Crystal, System, Theory, Remark, Triplet-to-singlet electronic energy change [eV]
gaseous WH2F2, name: difluorodihydridotungsten, PBE0-D3(BJ)//ωB97X-D3(BJ), "the singlet is spin-contaminated, so the true gap may differ much; a ground state's spin is unsure", 0.07